Formula  Symmetry  Case  Theory  Remark  Result
trigonal B3Sb2As  P3m1  -  TASK  -  harmonic mean of the directional hole effective masses 0.177 m₀
monoclinic Cd2PbSeTe2  Cm  -  GLLB-SC  -  harmonic mean of the directional hole effective masses 0.712 m₀
Cs2TlAlCl6  Fm-3m  +1.5% biaxial strain in the (111) plane  TASK  -  harmonic mean of the directional hole effective masses 1.586 m₀
wolframite TaInO4  -  -1% biaxial strain in the (001) plane  r2SCAN  doubtful  harmonic mean of the directional hole effective masses 2.002 m₀
rhombohedral FeIn2BiO6  R3  -  r²SCAN+rVV10  not the ground state  harmonic mean of the directional hole effective masses 2.162 m₀; largest on-site spin moment 4.030 μB
monoclinic CdZnMg4O6  C2  +2% uniaxial strain along [010], other dimensions held  PBEsol  -  harmonic mean of the directional hole effective masses 0.929 m₀; E(ε) − E(0) 3.177 meV/atom; uniaxial stress σ (positive in tension) 5.476 GPa
orthorhombic Al3N2As  Cmc2_1  -  GLLB-SC  -  harmonic mean of the directional hole effective masses 1.023 m₀
orthorhombic Hf2Ca2S3O3  Fmm2  on the lattice of Ca2Ti2S3O3  r2SCAN  doubtful  harmonic mean of the directional hole effective masses 2.532 m₀
rhombohedral SnCaC2O6  R-3  +1.5% biaxial strain in the (0001) plane  r2SCAN  doubtful  harmonic mean of the directional hole effective masses 2.530 m₀
rhombohedral GdKTe2  R-3m  +0.5% uniaxial strain along [1-100]  PBEsol  doubtful: the result may have an error that comes from the set-up or the analysis  harmonic mean of the directional hole effective masses 0.299 m₀
C6H12Bi2O8  P-1  -  rVV10  doubtful  harmonic mean of the directional hole effective masses 1.990 m₀
InAl3STe5  Cm  -  r2SCAN  -  harmonic mean of the directional hole effective masses 0.503 m₀